First-principles data

Task: estimate the HSE06 result for an interstitial iron atom in monoclinic HfO₂ (spin magnetic moments of 3 and 2 μB in charge states +1 and 0, respectively) (remark: a lower electronic state was found; such values missed their lab check).
Answer: Franck–Condon relaxation energy in charge state +1 after a vertical transition from charge state 0 1.12 eV and Franck–Condon relaxation energy in charge state 0 after a vertical transition from charge state +1 1.17 eV